Calculated properties

## fluorinated α-Al2O3(0001), θ(F) = 10.2 nm⁻², top Al atom (originally bonded to 3 F and 3 O) carrying 2 Cl (the surface has 2 F fewer), rebuilt surface, 1.37 nm² simulation cell
r2SCAN+rVV10 results
remark: a state may be metastable; the surface has many rebuilt forms, and lower ones may exist
outward displacement of the Al atom: 0.02 angstrom